Computed values

According to PBEsol on HSE06 geometries, a copper dopant on a gallium site in hexagonal GaN (charge -1, spin 1/2, about Cs symmetry, nucleus: Ga with 4 N at 1.92 to 1.97 Å, 3.14 Å from the atom with the most spin, mean of 2 alike) (remark: not a gapped ground state in this method; the isotropic part lacks core polarization) has a Fermi contact term for ⁶⁹Ga of -22.9 MHz and an anisotropic part (A∥ − a_iso)/2 of the ⁶⁹Ga hyperfine interaction of 0.71 MHz.

At the PBEsol on HSE06 geometries level, Mn on Ga's site in beta-Ga2O3 in C2/m (charge +1, spin 3/2, on the Ga site with 6 O at a mean 2.00 Å, about Cs symmetry, nucleus: Ga with 4 O at 1.82 to 1.89 Å, 3.31 Å from the atom with the most spin) (remark: the isotropic part lacks core polarization) shows a Fermi contact term for ⁶⁹Ga of 8.75 MHz and an anisotropic part (A∥ − a_iso)/2 of the ⁶⁹Ga hyperfine interaction of 0.95 MHz.

According to PBEsol on HSE06 geometries, a hydrogen interstitial defect adjacent to a vacancy on the indium sublattice in monoclinic indium gallium zinc oxide InGaZnO₄ in P2/m (Ga and Zn ordered in rows, charge -1, spin 1/2, on the In site with 6 O at a mean 2.19 Å, about Cs symmetry, nucleus: Ga with 5 O at 1.87 to 2.17 Å, 4.8 Å from the atom with the most spin, mean of 2 alike) (remark: the isotropic part lacks core polarization) has a Fermi contact term for ⁶⁹Ga of -10.3 MHz and an anisotropic part (A∥ − a_iso)/2 of the ⁶⁹Ga hyperfine interaction of 0.43 MHz.

At the PBEsol on HSE06 geometries level, a vacancy on the gallium sublattice in zinc-blende GaP (charge 0, spin 3/2, about Td symmetry, nucleus: Ga with 4 P at 2.36 to 2.37 Å, 5.98 Å from the atom with the most spin, mean of 12 alike) (remark: the isotropic part lacks core polarization) shows a Fermi contact term for ⁶⁹Ga of 2.66 MHz and an anisotropic part (A∥ − a_iso)/2 of the ⁶⁹Ga hyperfine interaction of 0.68 MHz.